otherwise H-terminated Si(001)-2×1, band of the Ge-Si stretch of SiH3 bonded to Ge (2 modes per cell) at the reacting site after the step Si2H6(g) → SiH3* + SiH3* (at neighbouring atoms of two dimers in one row (bare Ge and bare Ge)), A_cell = 2.4 nm² by rev-vdW-DF2 (remark: the product may have lower forms) => harmonic freq. (intensity-weighted avg.) 335 cm^-1
hydroxylated α-cristobalite SiO2(101) (single silanols, 4.9 OH/nm²), gain peak (mostly the antisymmetric C-H stretch of CH3 bonded to C) in the infrared difference spectrum (after less before, reacting groups only, field normal to the surface, 20 cm-1 line width) of the step O-H* + Si(nPr)(OMe)3 → O-Si(nPr)(OMe)2* + MeOH, A_cell = 1.6 nm² by r2SCAN+rVV10 (remark: such values missed their lab check in r2SCAN+rVV10; the product may have lower forms) => vibrational frequency in the harmonic approximation 3085 cm^-1